DFT results

| Compound | Space group | Case | Theory | Vacuum work function [eV] |
|---|---|---|---|---|
| orthorhombic La$_{3}$AuO (031) | No. 62 | - | r²SCAN | 3.0 |
| monoclinic TiTe$_{3}$ (001) | No. 11 | - | r2SCAN+D4 | 4.8 |
| orthorhombic YPdAu (010) | No. 63 | - | r²SCAN | 4.2 |
| Fe3Al3Ge2 | P-1 | (010) surface | r²SCAN | 4.4 |
| orthorhombic SrPtIn (100) | No. 62 | - | r²SCAN | 2.5 |
| tetragonal Pr$_{2}$HgSi$_{2}$ (310) | No. 127 | - | r²SCAN | 3.4 |
| orthorhombic VNiSi (112) | No. 62 | - | r²SCAN | 4.7 |
| tetragonal Lu$_{6}$Al$_{2}$C (201) | No. 123 | - | r2SCAN+rVV10 | 3.3 |
| orthorhombic Gd$_{3}$Zn$_{11}$ (011) | No. 71 | - | r²SCAN | 4.0 |
| hexagonal NbAu$_{2}$ (11$\bar{2}$2) | No. 191 | - | r²SCAN | 4.7 |
| orthorhombic Nd$_{2}$Rh$_{4}$In$_{3}$ (111) | No. 64 | - | r²SCAN | 3.4 |
| orthorhombic PtSnO$_{4}$ (010) | No. 65 | - | r²SCAN | 6.2 |
| hexagonal Mg$_{3}$Zr$_{5}$C (10$\bar{1}$0) | No. 193 | - | r²SCAN | 3.8 |
| MgPd2Sb | Fm-3m | (210) surface | r2SCAN+rVV10 | 4.3 |
| monoclinic Hf$_{2}$CuSi$_{2}$ (112) | No. 12 | - | r²SCAN | 4.4 |
| L12 Pd$_{3}$Sn (211) | No. 221 | - | r²SCAN | 4.5 |
| Sr2Ag2Al | Immm | (310) surface | r²SCAN | 3.1 |
| monoclinic Hf$_{2}$Ni$_{7}$ (13$\bar{1}$) | No. 12 | no spin | r²SCAN | 4.2 |
| orthorhombic HfNiAu (101) | No. 62 | no spin | r²SCAN | 4.4 |
| tetragonal Sc$_{2}$Ni$_{2}$In (201) | No. 127 | no spin | r²SCAN | 3.8 |
| hexagonal Y$_{5}$CuPb$_{3}$ (11$\bar{2}$2) | No. 193 | - | r2SCAN+rVV10 | 3.6 |
| orthorhombic NdFeRu (211) | No. 74 | - | r2SCAN+rVV10 | 3.2 |
| cubic ScRh$_{2}$Cd (331) | No. 225 | - | r²SCAN | 4.1 |
| ZrMoMn | Cmcm | (130) surface | r²SCAN | 3.9 |
| ZrTi2O | Cmmm | (001) surface | r2SCAN+rVV10 | 3.8 |
| monoclinic Mn$_{5}$Fe$_{5}$Ga$_{2}$ (20$\bar{1}$) | No. 12 | - | r²SCAN | 4.1 |
| tetragonal SrPt$_{2}$Zn$_{4}$ (211) | No. 136 | - | r²SCAN | 3.7 |
| orthorhombic SrInBi (001) | No. 62 | - | r2SCAN+rVV10 | 3.8 |
| monoclinic GeNbTe$_{6}$ (20$\bar{1}$) | No. 12 | - | r2SCAN+D4 | 4.3 |
| Nd3B2N4 | Immm | (121) surface | GGA-PBEsol | 2.3 |
| hexagonal GdHg$_{3}$ (21$\bar{3}$0) | No. 194 | - | r²SCAN | 4.0 |
| rhombohedral V$_{7}$Mo (10$\bar{1}$1) | No. 166 | - | r²SCAN | 3.6 |